In replacing Al near the interface of an amorphous Al₂O₃ layer on amorphous InGa₃Zn₂O₈, z = 0.1 Å into a-InGa₃Zn₂O₈ (z = 0 at interface 1), bonding neighbors: 5 O by TASK (remark: one site in one model; shallow levels aren't counted) → stable charge across the gap of amorphous InGa3Zn2O8 0.00 e